{"formula": "(201)-oriented InRh2Y2 surface", "sg": "P4/mbm, #127", "xc": "PET-MAD, on a structure that it relaxed and DFT didn't", "MLIP adsorption energy E_ads of N at the MLIP-relaxed geometry [eV]": -0.52}
{"formula": "(001)-oriented Ge2LaRu2 surface", "sg": "I4/mmm, #139", "xc": "learned potential, on a structure that it relaxed and DFT didn't", "MLIP adsorption energy E_ads of N at the MLIP-relaxed geometry [eV]": 1.06, "MLIP adsorption energy E_ads of O at the MLIP-relaxed geometry [eV]": -0.56, "ΔE_ads(N*) − ΔE_ads(O*) (MLFF energies, MLFF-optimised structures) [eV]": 1.62}